RPBE gives Sc at the Σ11 (113)[1-10] symmetric tilt grain boundary in fcc Cu (one solute atom per 0.85 nm²) (remark: the same calculation in r2SCAN missed its lab check) a min E$_{seg}$ vs. substitutional solute in bulk Cu (E$_{seg}$ < 0: segregation favored) of -0.30 eV.